Al2Ge (Pmma, no. 51) by r2SCAN -> volumetric mass density 3.83 g/cm3, energy relative to competing phases 19 meV per atom, atomization energy per atom 3.67 eV per atom, density of states at the Fermi energy 0.27 per eV per atom
Mg3Mo (P4/nmm, no. 129) by r2SCAN -> volumetric mass density 3.38 g/cm3, energy relative to competing phases 38 meV per atom, atomization energy per atom 2.65 eV per atom, density of states at the Fermi energy 0.48 per eV per atom
SiTe3 (P32), no spin by r2SCAN+rVV10 -> volumetric mass density 5.04 g/cm3, atomization energy per atom 3.12 eV per atom
GeNbO4 (P1) by r2SCAN -> volumetric mass density 5.40 g/cm3, energy relative to competing phases 95 meV per atom, atomization energy per atom 5.88 eV per atom
Zr2FePt (Pmma) by r2SCAN -> volumetric mass density 9.74 g/cm3, energy relative to competing phases 122 meV per atom, atomization energy per atom 6.00 eV per atom, density of states at the Fermi energy 0.69 per eV per atom
SrMo2O4 (P2_1/m, no. 11) by r2SCAN -> volumetric mass density 5.70 g/cm3, energy relative to competing phases 183 meV per atom, atomization energy per atom 5.68 eV per atom
Bi2CoMnO6 (R3, no. 146) by r2SCANh -> volumetric mass density 8.77 g/cm3
Ru2BeO (P3m1, no. 156) by r2SCAN -> volumetric mass density 9.08 g/cm3, energy relative to competing phases 149 meV per atom, atomization energy per atom 6.15 eV per atom, density of states at the Fermi energy 0.39 per eV per atom
MgZrCu4 (F-43m, no. 216) by r2SCAN -> volumetric mass density 7.15 g/cm3, energy relative to competing phases 7 meV per atom, atomization energy per atom 3.99 eV per atom, density of states at the Fermi energy 0.34 per eV per atom
CoInSn2 (C2/m, no. 12) by r2SCAN -> volumetric mass density 7.99 g/cm3, energy relative to competing phases 40 meV per atom, atomization energy per atom 3.38 eV per atom, density of states at the Fermi energy 0.32 per eV per atom
FeCo3 (P4/mmm, no. 123) by r2SCAN -> volumetric mass density 8.63 g/cm3, energy relative to competing phases 14 meV per atom, atomization energy per atom 4.81 eV per atom, density of states at the Fermi energy 0.72 per eV per atom
K2CuBi (Cmcm, no. 63) by r2SCAN -> volumetric mass density 4.27 g/cm3, energy relative to competing phases 71 meV per atom, atomization energy per atom 2.28 eV per atom